Simulation summary

ordered Sn0.4Si0.6 [Cm] by PET-OMat-S (machine-learned potential) => volume 25.8 Å^3/atom
lonsdaleite-type Sn, (0001) biaxial strain, ε∥ = -1.5%, ε⊥ = 0 by r²SCAN (remark: without LO-TO splitting) => highest phonon wavenumber at q = 0 (without LO–TO splitting) 200 cm⁻¹ [measured: Sn (β-Sn, I41/amd): highest zone-centre phonon 126.6 cm⁻¹ (Γ5 mode, zero-pressure value of fit to pressure data, Raman spectroscopy)]